HgSc2HfS6 [Imma]
functional: r2SCAN meta-GGA
shear modulus G: 26 GPa
tensile modulus: 67 GPa

CdBe3Te4 [P-43m], (210) facet
functional: r²SCAN+rVV10
surface energy σ: 0.6 J m⁻²

Fe2MoO6 [P4_2/mnm]
functional: r²SCAN+U
formation energy from the elements: -1.8 eV atom⁻¹

HfTl [Cmcm]
functional: GGA-PBEsol
formation energy from the elements: 0.1 eV atom⁻¹

Li6O2Te [Fd-3m], (411) facet
functional: r2SCAN meta-GGA
surface energy σ: 0.8 J m⁻²

Cs2NaLaH6 [Fm-3m]
functional: HSE06 hybrid DFT
volume: 22 Å³ per atom

Cs4Na2La2H3F9 [Pm-3m]
functional: r2SCAN meta-GGA
bulk modulus K: 29 GPa

AgBe2InTe4 [I-42m]
functional: HSE06+D3
calculated Eg (direct): 2.24 eV
crystallographic density Dx: 5.92 g/cc

BaSb2Te4 [Pnma], (101) facet
functional: r²SCAN+rVV10
VBM depth below vacuum: 5.0 eV

SnB4O7 [Pmn21]
functional: HSE06 hybrid DFT
calculated energy gap: 4.8 eV

KCu3Se2 [P-3m1]
functional: r2SCAN meta-GGA
total magnetic moment per atom: 0.0 μB per atom

Na2ZnSiSe4 [P4/nbm]
functional: r²SCAN+rVV10
shear modulus G: 16 GPa
tensile modulus: 41 GPa

silver tetrafluoroborate [I-4]
functional: HSE06 hybrid DFT
calculated energy gap: 5.2 eV

β-pentalithium aluminate
functional: a fit to the RPA's screening (on r²SCAN's bands)
inverse screening length μ: 1.34 Å⁻¹

ordered Mg0.5Cd0.5Te [P-4m2]
functional: r²SCAN+rVV10
volume: 34 Å³ per atom

BaW32Al4Ge4B32 [Cmmm]
functional: r2SCAN meta-GGA
formation energy from the elements: -0.3 eV atom⁻¹

MgTi3O7 [P-1]
functional: r2SCAN meta-GGA
total magnetic moment per atom: 0.0 μB per atom

Ca3Ag8PtV16O48 [P4], (101) facet
functional: r2SCAN meta-GGA
remark: may be polar
surface energy σ: 0.7 J m⁻²

Sc4ZrN5 [P6_3/mmc]
functional: r2SCAN meta-GGA
bulk modulus K: 222 GPa

ScInTe2 [R-3m], (0001) surface
functional: r²SCAN+rVV10
VBM depth below vacuum: 3.6 eV

MnNi2Pt3 [Cmmm]
functional: r2SCAN meta-GGA
crystallographic density Dx: 15.39 g/cc
energy relative to competing phases: 2 meV per atom
cohesive energy Ec: 5.28 eV atom⁻¹
DOS at the Fermi level: 0.58 per eV per atom

In31MoSe40S8 [P1]
functional: r²SCAN+rVV10
volume: 25 Å³ per atom

SmTa26BC26 [P-3m1]
functional: r2SCAN meta-GGA
formation energy from the elements: -0.7 eV atom⁻¹

trirutile Ta2VO6
functional: r²SCANh
highest magnetic moment on any atom: 2.15 μB
net magnetization: 0.00 T
energy by which FM order is favored over the best competing order: -9 meV per magnetic atom